{"formula": "PbO", "sg": "I4/m", "xc": "r²SCAN+rVV10", "NN Pb–O separation [Å]": 2.22}
{"formula": "K3Au5Pb", "sg": "Imma", "xc": "r²SCAN", "NN Au–Pb separation [Å]": 2.72, "smallest gold–gold separation d_min [Å]": 2.76, "NN K–Au separation [Å]": 3.36}
{"formula": "fluorite NpO2", "xc": "r²SCAN+U", "average Bader volume of Np [Å^3]": 15.6, "average Bader volume of O [Å^3]": 12.3}
{"formula": "YScF6", "sg": "Fm-3m", "xc": "r²SCAN shifted to the HSE06 gap", "RI (long-wavelength limit)": 1.38, "ε∞": 1.91, "n at 589 nm": 1.39, "Vd": 86, "direct absorption onset at α = 1 μm⁻¹ [eV]": 9.69, "calculated absorption onset energy minus bandgap [eV]": 0.32}
{"formula": "Ba2AlS4", "sg": "P21/m", "xc": "r²SCAN+rVV10", "interband part of Im ε(ω) at a photon energy of 0.5 eV": 0.03, "interband part of Im ε(ω) at a photon energy of 0.75 eV": 0.90, "interband part of Im ε(ω) at a photon energy of 1 eV": 0.97, "interband part of Im ε(ω) at a photon energy of 1.25 eV": 0.75, "interband part of Im ε(ω) at a photon energy of 1.5 eV": 0.57, "interband part of Im ε(ω) at a photon energy of 2 eV": 0.25}
{"formula": "MoNiIr2", "sg": "Pmmn", "xc": "r²SCAN", "remark": "metallic, and in good metals electrons carry most of the heat", "K/G": 2.36, "longitudinal sound velocity vL [km s⁻¹]": 5.54, "transverse elastic wave velocity vt [km s⁻¹]": 2.88, "average sound speed v_avg [km s⁻¹]": 3.23, "Debye temperature [K]": 403, "minimum lattice thermal conductivity κ_min [W/mK]": 1.1}
{"formula": "BaMgMnS3", "sg": "Cmcm", "xc": "r²SCAN", "VB1–VB2 splitting in the spin channel of the VBM [eV]": 0.00}
{"formula": "HfNbMo6", "sg": "Amm2", "xc": "r²SCAN", "smallest molybdenum–molybdenum separation d_min [Å]": 2.74, "NN Nb–Mo separation [Å]": 2.75, "NN Hf–Mo separation [Å]": 2.76}
{"formula": "ZrW5Mo6", "sg": "Immm", "xc": "r²SCAN", "product of resistivity and electron mean free path along the least favourable axis [×10⁻¹⁶ Ω m²]": 11.7}
{"formula": "La3SnO", "sg": "P-1", "xc": "r²SCAN+rVV10", "N(EF) including spin-orbit coupling [per eV per atom]": 0.53}
{"formula": "Mg2Ag5In2", "sg": "Amm2", "xc": "r²SCAN", "CIELAB lightness L*": 87, "CIE a*": 1, "color parameter b*": -3, "metric chroma C*ab": 3}
{"formula": "C9H10O3", "sg": "P21", "xc": "r²SCAN+rVV10", "n-type DOS effective mass [m0]": 3.0, "electron effective density of states (Nc) at 300 K [per cm³]": 1.3e+20, "energy separation to the next conduction band [eV]": 0.32, "mh [m0]": 5.2, "DOS effective mass m*_DOS (holes) [m0]": 4.5, "300 K effective density of valence-band states NV [per cm³]": 2.4e+20}